{"compound": "lutetia (Lu2O3)", "space_group": "#60", "method": "DFT-r2SCAN", "lattice thermal conductivity κ_a at 300 K from r2SCAN BTE calculations [W/(m·K)]": 9.26, "r2SCAN lattice thermal conductivity κ_L in the b direction at 300 K from the phonon Boltzmann equation [W/(m·K)]": 10.31, "lattice thermal conductivity along [001] at 300 K obtained by solving the BTE with r2SCAN force constants [W/(m·K)]": 9.23, "r2SCAN BTE mean free path Λ_50 at 50% thermal conductivity accumulation at 300 K [nm]": 78.5, "isotopically pure average lattice thermal conductivity at 300 K (r2SCAN, BTE) [W/(m·K)]": 9.61, "r2SCAN BTE 4ph share of heat-carrying phonon scattering at T = 300 K [%]": 3.5, "observed": "Lu2O3 (bixbyite): thermal conductivity = 12.2 W/(m K) (undoped); Lu2O3 (bixbyite, Ia-3): thermal conductivity = 12.2 W/(m K) (298 K, undoped)"}
{"compound": "CaPtO3", "space_group": "#148", "method": "r2SCAN, Reuss's bound at 300 K", "B_R (300 K, r2SCAN) [GPa]": 142.1}
{"compound": "K2PdPt3S6(0001) surface", "space_group": "#166", "method": "r2SCAN+rVV10", "ionization energy [eV]": 3.38}
{"compound": "Th2CBr2", "space_group": "#166", "method": "r2SCAN+rVV10, for the best-conducting or the mean polarisation", "remark": "above a zero of ε1 at 0.25 eV that is too damped to count", "lowest plasmon energy (best-conducting or mean polarization) [eV]": 11.09}
{"compound": "PtSbAs", "space_group": "#29", "method": "DFT-HSE06", "net magnetization [μB per atom]": 0.00}
{"compound": "Nb5V4O12", "space_group": "Pmn21", "system": "(100) surface", "method": "r2SCAN+U", "surface energy γ [J m-2]": 2.06}
{"compound": "Ga2SbAs", "space_group": "Pmn21", "system": "(130) surface", "method": "r2SCAN+rVV10", "surface energy γ [J m-2]": 0.63}
{"compound": "manganese(II) sulfide (MnS)", "space_group": "#194", "method": "r2SCAN+U", "computed electronic band gap [eV]": 2.09}
{"compound": "Sr2TiMoO6", "space_group": "Fm-3m", "method": "DFT-r2SCAN", "net magnetization [μB per atom]": 0.00}
{"compound": "Mg4Cu3ZnGe4", "space_group": "P-43m", "method": "r2SCAN+rVV10, from the optical spectrum", "plasma frequency of the Drude term [eV]": 6.12}
{"compound": "Zn2Ni2PdPtO8", "space_group": "#17", "system": "temperature: 300, grain: 50", "method": "Boltzmann equation in r2SCAN+U", "remark": "without scattering by spins", "Tr(κ_ph)/3 at 300 K from the phonon Boltzmann equation at the r2SCAN+U level [W/(m·K)]": 32.76, "lattice thermal conductivity along the least conductive direction at 300 K (BTE, r2SCAN+U) [W/(m·K)]": 31.79, "ratio of maximum to minimum directional lattice thermal conductivity at 300 K from the Boltzmann transport equation with r2SCAN+U": 1.07, "r2SCAN+U direction-averaged lattice thermal conductivity κ_L for 50 nm grains at 300 K [W/(m·K)]": 7.3}
{"compound": "Sc4S3", "space_group": "#166", "system": "spin-orbit: if heavy", "method": "anisotropic Eliashberg theory in r2SCAN", "superconducting transition temperature from anisotropic Eliashberg theory in r2SCAN, including any correction for spin-orbit coupling [K]": 0.1}